When PbIn2O5 (space group Cmcm) is calculated with G0W0 from r²SCAN, the calculated difference between the direct and fundamental G0W0 band gaps without excitonic effects is 0.18 eV. When Rb2LiPO4 (space group Cmc21) is calculated with G0W0 from r²SCAN, the calculated difference between the direct and fundamental G0W0 band gaps without excitonic effects is 0.04 eV. When CdSiAsP (space group Cc) is calculated with G0W0 from r²SCAN, the calculated difference between the direct and fundamental G0W0 band gaps without excitonic effects is 0.00 eV. We ran G0W0 from r²SCAN on calcium-ferrite-type CaGa2O4 (space group Pnma) and found that its calculated difference between the direct and fundamental G0W0 band gaps without excitonic effects is 0.14 eV. We ran G0W0 from r²SCAN on Tm3Cu3Sb4 (space group I-43d) (remark: 4f levels left out) and found that its calculated difference between the direct and fundamental G0W0 band gaps without excitonic effects is 0.04 eV. When Rb2NaZn2H5C4O14 (space group P21/c) is calculated with G0W0 from r²SCAN, the calculated difference between the direct and fundamental G0W0 band gaps without excitonic effects is 0.00 eV. When bixbyite In2O3 (space group Ia-3) is calculated with G0W0 from r²SCAN, the calculated difference between the direct and fundamental G0W0 band gaps without excitonic effects is 0.00 eV. We ran G0W0 from r²SCAN on Mg6TiO8 (space group Fm-3m) and found that its calculated difference between the direct and fundamental G0W0 band gaps without excitonic effects is 0.03 eV.